(Nd, Al) co-substituted perovskite BaTiO3 (6 Nd on Ba sites and 6 Al on Ti sites per 8 formula units), quasi-random site occupation (one cell), zero-stress geometry
functional: HSE06 on r2SCAN+rVV10 geometries
remark: not checked against measurements; the frozen 4f shell biases this method
E − 0.25 E(perovskite BaTiO3) − 0.75 E(perovskite NdAlO3): 177.4 meV per formula unit